Compound & Space group & Case & Functional & VBM depth below vacuum [eV] \\
\hline
trigonal CdGeO6Te & P312, No. 149 & (11-20) surface, 7.6 Å thin film & mBEEF & 7.64 \\
tetragonal BrH4P & P4/nmm, No. 129 & 2D form, number of layers: 1 & rVV10 & 6.43 \\
orthorhombic HNSr & Cmcm, No. 63 & (001) surface, 16.3 Å thin film & hybrid DFT (HSE06) & 3.24 \\
monoclinic Se3Ta2 & P21/m, No. 11 & (110) surface, 5.9 Å thin film & GAM & 4.16 \\